Crystal & Symmetry & System & Functional & Remark & Result \\
\hline
SnSi$_{2}$Ge$_{3}$ & P3m1, #156 & -1% uniaxial strain along [0001] & optB88-vdW & - & electronic DOS in a window of about ±0.2 eV centered on the Fermi energy 0.028 states/eV per atom \\
SnSi$_{2}$O$_{6}$ & C2, #5 & +3% uniaxial strain along [100] & rigid-ion Morse (force field) & - & frequency of the lowest Γ-point optical mode (negative values denote imaginary frequencies) 81.79 1/cm \\
TiSiC$_{2}$ & P6$_{3}$mc, #186 & on the lattice of TaSiC2 & r2SCAN meta-GGA & - & mean distance to the closest neighbouring atom 1.965 Å; mean distance between the titanium site and the 4 closest atoms 2.046 Å \\
MnHg & Pm$\bar{3}$m, #221 & on the lattice of MnZn & GGA-PBEsol & - & mean distance to the closest neighbouring atom 2.547 Å; mean distance between the mercury site and the 8 closest atoms 2.547 Å \\
TaSi$_{5}$C$_{3}$Ge$_{3}$ & Pm, #6 & - & GGA-PBEsol & - & density 5.479 g/cm3; mean distance to the closest neighbouring atom 2.048 Å; unit-cell parameter a 7.143 Å; lattice parameter b 3.018 Å; c 8.222 Å; β (conventional cell) 100.3 degrees \\
BiSbTe$_{4}$ & P$\bar{6}$m2, #187 & - & r2SCAN meta-GGA & - & electronic DOS in a window of about ±0.2 eV centered on the Fermi energy 0.660 states/eV per atom \\
Cd$_{4}$MnSe$_{5}$ & R3m, #160 & - & MACE-MPA-0 (machine-learned potential) & without LO-TO splitting & highest-frequency Γ mode without LO–TO splitting 209 1/cm \\
Sn$_{5}$SiGe$_{6}$ & P3m1, #156 & -3% biaxial strain in the (11-20) plane & GGA-PBEsol & - & out-of-plane strain normal to (11$\bar{2}$0) 2.045 % \\